Calculations on MgZn3Se2STe (Pm) with HSE06 (remark: doubtful: it includes the strain energy of another functional's geometry) yield an energy of mixing from MgZn3Se3Te and MgZn3S3Te in the Amm2 structure of 8.153 meV/atom.